First-principles data

Compound & Symmetry & Case & Theory & Remark & Result \\
\hline
PbGe2Si5 & P3m1, #156 & - & r2SCAN meta-GGA & - & electronic DOS in a window of about ±0.2 eV centered on the Fermi energy 0.180 states/eV per atom \\
AlZn4Cu2Si & P-6m2, #187 & - & r2SCAN meta-GGA & - & electronic DOS in a window of about ±0.2 eV centered on the Fermi energy 0.271 states/eV per atom \\
Ga2Fe2S5 & P-3m1, #164 & +1.2% uniaxial strain parallel to [11-20] & r2SCAN meta-GGA & not the ground state; doubtful: the run may have ended in a false, metastable or unconverged electronic or spin state & electronic DOS in a window of about ±0.2 eV centered on the Fermi energy 0.600 states/eV per atom; spin polarisation in the vicinity of the Fermi level -99.80 % \\
WC-type MoN & P-6m2 & +1.2% shear strain between [11-20] and [0001] & DFT (PBEsol) & - & electronic DOS in a window of about ±0.2 eV centered on the Fermi energy 0.533 states/eV per atom; average band velocity magnitude at EF 6.365 10⁵ m/s; E_strained − E_unstrained 0.515 meV/atom; shear component of the stress tensor 1.446 GPa \\
NiCoZr2 & P21/m, #11 & +1% (001) biaxial strain & DFT (PBEsol) & - & electronic DOS in a window of about ±0.2 eV centered on the Fermi energy 0.837 states/eV per atom; E_strained − E_unstrained 1.510 meV/atom; half-trace of the in-plane stress tensor (compression negative) 1.535 GPa \\
SnSiC & P-3m1, #164 & -1.5% uniaxial strain parallel to [1-100] & r2SCAN meta-GGA & - & electronic DOS in a window of about ±0.2 eV centered on the Fermi energy 0.083 states/eV per atom; E_strained − E_unstrained 2.442 meV/atom; uniaxial stress σ (positive in tension) -2.841 GPa \\
B2 RuAl & Pm-3m & +1% biaxial strain in the (110) plane, other dimensions held & DFT (PBEsol) & - & electronic DOS in a window of about ±0.2 eV centered on the Fermi energy 0.802 states/eV per atom; average band velocity magnitude at EF 5.537 10⁵ m/s; ħω_p (directional average) 7.722 eV; direction-averaged ρλ 5.629 10⁻¹⁶ Ω m²; E_strained − E_unstrained 4.227 meV/atom; half-trace of the in-plane stress tensor (compression negative) 4.950 GPa \\
Cu2PS4 & I-42m & - & DFT (PBEsol) & - & electronic DOS in a window of about ±0.2 eV centered on the Fermi energy 0.859 states/eV per atom; GH 16.40 GPa; VRH Young's modulus 44.06 GPa; stiffness matrix element C11 55.93 GPa; stiffness matrix element C12 33.40 GPa; stiffness matrix element C13 49.41 GPa \\
AlAu5 & P4/mmm, #123 & at the lattice parameters of Pt5Al & LAK & - & electronic DOS in a window of about ±0.2 eV centered on the Fermi energy 0.249 states/eV per atom \\
AlPd8 & I4/mmm, #139 & - & optB88-vdW & - & electronic DOS in a window of about ±0.2 eV centered on the Fermi energy 1.083 states/eV per atom \\
Bi2TlAl & I-42d, #122 & - & WC & - & electronic DOS in a window of about ±0.2 eV centered on the Fermi energy 0.118 states/eV per atom \\
CuNi2Mo & P4/mmm, #123 & at the lattice parameters of MoPt2Cu & HSE06 hybrid DFT & - & electronic DOS in a window of about ±0.2 eV centered on the Fermi energy 0.455 states/eV per atom \\
L12 Rh3V & - & -2.4% uniaxial strain parallel to [001] & HISS & - & electronic DOS in a window of about ±0.2 eV centered on the Fermi energy 0.350 states/eV per atom; average band velocity magnitude at EF 6.991 10⁵ m/s; E_strained − E_unstrained 8.450 meV/atom; uniaxial stress σ (positive in tension) -8.672 GPa \\
V3Ta2WC3 & P3m1, #156 & - & HSE06 hybrid DFT & - & electronic DOS in a window of about ±0.2 eV centered on the Fermi energy 0.334 states/eV per atom \\
OsV2 & P-3m1, #164 & at the lattice parameters of Nb2Os & WC & - & electronic DOS in a window of about ±0.2 eV centered on the Fermi energy 0.757 states/eV per atom \\
SnLiY2 & P4/mmm, #123 & - & HSE06 hybrid DFT & - & electronic DOS in a window of about ±0.2 eV centered on the Fermi energy 0.682 states/eV per atom; average band velocity magnitude at EF 3.666 10⁵ m/s; GH 35.45 GPa; VRH Young's modulus 86.77 GPa; stiffness matrix element C11 97.56 GPa; stiffness matrix element C12 21.45 GPa \\
Zn2PdY3 & P4/mmm, #123 & - & HSE06 hybrid DFT & - & electronic DOS in a window of about ±0.2 eV centered on the Fermi energy 0.522 states/eV per atom; GH 35.50 GPa; VRH Young's modulus 90.85 GPa; stiffness matrix element C11 113.5 GPa; stiffness matrix element C12 51.10 GPa; stiffness matrix element C13 47.12 GPa \\
L12 Ir3Nb & - & - & rVV10 & - & electronic DOS in a window of about ±0.2 eV centered on the Fermi energy 0.414 states/eV per atom; average band velocity magnitude at EF 5.818 10⁵ m/s \\
GaCuLa & C2/m, #12 & - & r2SCAN+rVV10 & - & electronic DOS in a window of about ±0.2 eV centered on the Fermi energy 0.681 states/eV per atom \\
TaHfCN & Pmma, #51 & at the lattice parameters of HfZrCN & WC & - & electronic DOS in a window of about ±0.2 eV centered on the Fermi energy 0.294 states/eV per atom \\
ZnBiTe & Pmn21 & - & DFT-LDA & doubtful & electronic DOS in a window of about ±0.2 eV centered on the Fermi energy 0.350 states/eV per atom \\
TaNb4C2N3 & P-6m2, #187 & - & DFT (PBEsol) & - & electronic DOS in a window of about ±0.2 eV centered on the Fermi energy 0.430 states/eV per atom; GH 192.4 GPa; VRH Young's modulus 480.8 GPa; stiffness matrix element C11 568.5 GPa; stiffness matrix element C12 205.1 GPa; stiffness matrix element C13 131.9 GPa \\
Ti2Ge & I4/mmm, #139 & - & DFT-LDA & - & electronic DOS in a window of about ±0.2 eV centered on the Fermi energy 0.701 states/eV per atom; average band velocity magnitude at EF 2.280 10⁵ m/s \\
Ti4WIn3 & P4/mmm & - & TPSS & - & electronic DOS in a window of about ±0.2 eV centered on the Fermi energy 0.820 states/eV per atom \\